Task: estimate the PBEsol result for boundary diffusion of S in fcc Cu along the Σ11 (113)[1-10] symmetric tilt boundary (remark: the same calculation in r2SCAN missed its lab check).
Answer: activation energy for migration of the S–vacancy pair on Cu sites along [1-10] 0.73 eV, activation energy for migration of the S–vacancy pair on Cu sites along [33-2] 0.96 eV, E_m of the S interstitial/interstitialcy along [1-10] 1.22 eV and E_m of the S interstitial/interstitialcy along [33-2] 1.55 eV